Within r²SCAN+U, inverse spinel MgGa2O4 (Imma) is found to have a lattice thermal conductivity along a at 300 K by the Boltzmann equation in r2SCAN+U of 31.63 W/(m K), a lattice thermal conductivity along b at 300 K by the Boltzmann equation in r2SCAN+U of 28.88 W/(m K), a lattice thermal conductivity along c at 300 K by the Boltzmann equation in r2SCAN+U of 28.56 W/(m K), a lattice thermal conductivity in its best direction at 300 K by the Boltzmann equation in r2SCAN+U of 31.63 W/(m K), a free path beyond which half of the heat is carried at 300 K by the Boltzmann equation in r2SCAN+U of 201.2 nm and a mean lattice thermal conductivity with one isotope of each element at 300 K by the Boltzmann equation in r2SCAN+U of 30.15 W/(m K). As measured, MgGa2O4 (spinel, Fd-3m) has a thermal conductivity of 16.26 W/(m K) (single crystal, 298 K).

Within r²SCAN, trigonal Ti3Ni4Al2 (P-3m1) is found to have a volume of 13 Å³/atom.

orthorhombic Ti4Fe2As3 (Amm2) was studied in r²SCAN, where its largest atomic moment equals 2.36 μB, its magnetisation equals 0.00 T, its size of the spin polarisation at Fermi level equals 0.00 % and its lead of parallel spins over the best other order equals -106 meV per magnetic atom.

rhombohedral LaCuO3 (R-3c) was studied in r²SCAN, where its energy of formation equals -2.3 eV/atom.